First-principles data

1. NiGaSe2 (space group P-4m2), at 3 GPa: mBEEF N(E) within ~0.2 eV of EF 0.629 states/eV per atom, average Fermi velocity 3.031 10⁵ m/s
2. monoclinic ZrO2, -4.5% uniaxial strain along [001], other dimensions held: r²SCAN E(ε) − E(0) 16.59 meV/atom, σ_uniaxial (tensile > 0) -9.484 GPa
3. BiTeSe3 (space group P21/m, #11), at 1.5 GPa: r²SCAN N(E) within ~0.2 eV of EF 0.307 states/eV per atom
4. C32H26N2O4 (space group P-1, #2): rVV10 heat of formation -0.25 eV per atom
5. C8H10Se4 (space group P21, #4): MACE-MPA-0+D3(BJ) (machine-learned potential) volume 13.5 Å³/atom
6. BaRu2Ga5 (space group Immm, #71), +1% biaxial strain in the (001) plane, other dimensions held: r²SCAN mean NN distance 2.582 angstrom, d_min(Ga–first shell) 2.357 angstrom, maximum first-shell Ga–neighbour separation r_max 3.279 angstrom
7. Ag2CeN2 (space group P-3m1), +2.4% biaxial strain in the (0001) plane, other dimensions held: r²SCAN calculated VBM–CBM gap 0.00 eV
8. kotulskite (PdTe) (space group P63/mmc), +0.75% shear strain between [1-100] and [0001]: optB88-vdW N(E) within ~0.2 eV of EF 0.523 states/eV per atom, average Fermi velocity 5.595 10⁵ m/s, E(ε) − E(0) 0.076 meV/atom, τ 0.153 GPa
9. TaPd7 (space group I4/mmm): GGA-PBEsol heat of formation -0.34 eV per atom
10. ReAu3Cu (space group C2/c), -3% biaxial strain in the (100) plane, other dimensions held: GGA-PBEsol magnetic moment per atom 0.00 μB/atom
11. CaBSbO5 (space group P3121, #152): mTASK calculated direct band gap 3.082 eV
12. CsRbReO4 (space group I-4, #82): WC (remark: doubtful: it includes the strain energy of another functional's geometry) heat of formation -1.74 eV per atom